rutile SnO2 [P4_2/mnm], Zn_Sn-F_O complex, charge 0, spin 1/2, about Cs symmetry, nucleus: F with 2 Sn at 2.11 to 2.12 Å, part of the defect, 3.33 Å from the atom with the most spin by PBEsol on HSE06 geometries (remark: in a test radical the isotropic part was over 25% off the all-electron value) => a_iso(¹⁹F) -3.02 MHz, axial component b of the fluorine-19 hyperfine interaction (A∥ = a_iso + 2b) 0.12 MHz
zircon (ZrSiO4), V_O-F_O complex, charge -2, spin 1/2, about Cs symmetry, nucleus: F with 2 Zr at 2.08 to 2.26 Å, part of the defect, 4.32 Å from the atom with the most spin by DD-PBE0 on HSE06 geometries => a_iso(¹⁹F) -38.2 MHz, axial component b of the fluorine-19 hyperfine interaction (A∥ = a_iso + 2b) -3.87 MHz, Voronoi spin population of the atom -0.003 electrons
4H-SiC, F_i-Cl_C complex, 4H polytype, charge +1, spin 1/2, on the hexagonal site of C, about C1 symmetry, nucleus: F with 1 Si at 1.75 Å, part of the defect, 2.81 Å from the atom with the most spin by PBEsol on HSE06 geometries (remark: in a test radical the isotropic part was over 25% off the all-electron value) => a_iso(¹⁹F) -1.74 MHz, axial component b of the fluorine-19 hyperfine interaction (A∥ = a_iso + 2b) 1.87 MHz
ordered Hf0.5Zr0.5O2 [Pc], F_O-C_O complex, polar orthorhombic phase, Hf and Zr in alternate (001) planes, charge -2, spin 1/2, on the O site with 1 Hf and 2 Zr at a mean 2.11 Å and the O site with 2 Hf and 2 Zr at a mean 2.19 Å, about C1 symmetry, nucleus: F with 2 Zr at 2.14 to 2.37 Å and 1 Hf at 2.27 Å, part of the defect, 2.14 Å from the atom with the most spin by r²SCAN on HSE06 geometries (remark: in a test radical the isotropic part was over 25% off the all-electron value) => a_iso(¹⁹F) 5.68 MHz, axial component b of the fluorine-19 hyperfine interaction (A∥ = a_iso + 2b) 8.66 MHz
monoclinic HfO2 [P21/c], S on O's site next to interstitial F, charge 0, spin 1/2, on the O site with 3 Hf at a mean 2.08 Å, about C1 symmetry, nucleus: F with 3 Hf at 2.24 to 2.52 Å, 4 O at 2.38 to 2.55 Å and 1 S at 2.54 Å, part of the defect, 2.54 Å from the atom with the most spin by DD-PBE0 on HSE06 geometries (remark: this charge is never the stable one) => a_iso(¹⁹F) 25.3 MHz, axial component b of the fluorine-19 hyperfine interaction (A∥ = a_iso + 2b) 24.2 MHz, Voronoi spin population of the atom 0.017 electrons